DFT results

- half-Heusler AsIrTi(100) surface (F-43m, cubic): PBEsol surface energy 2.22 J/m2